CoAgAl3 in P3m1, Fe substituting for Al (9-fold site), 1 in 27 / DFT-r2SCAN / electronic DOS in a window of about ±0.4 eV centered on the Fermi energy 0.300 states/eV per atom / spin polarisation in the vicinity of the Fermi level -3.14 % / total spin moment per cell 4.066 Bohr magnetons / highest spin moment of any atom 3.136 Bohr magnetons